[DFT (r2SCAN)] tetragonal CrSnSeF2 (space group P4/mmm, tetragonal): selenium 4p occupation number per atom = 4.6, band center ε_4p − E_F of occupied Se states = -4.14 eV, fluorine 2p occupation number per atom = 5.7, band center ε_2p − E_F of occupied F states = -6.60 eV